Calculated properties

1. Li₂VHO₂ (P-3m1, No. 164): harmonic phonons (r²SCAN, with PBEsol+U's Born charges) r2SCAN zero-point vibrational energy 83.9 meV/atom, phonon cutoff frequency from r2SCAN 1129 cm⁻¹, lowest cell-doubling phonon frequency (r2SCAN, negative if imaginary) 63 cm⁻¹, upper bound over lower bound of the lowest forbidden phonon frequency range (DFT-r2SCAN, 1 if there is none) 1, RMS displacement of H along one axis at 0 K (r2SCAN) 0.140 Å, centroid of the r2SCAN partial phonon DOS of H 889 cm⁻¹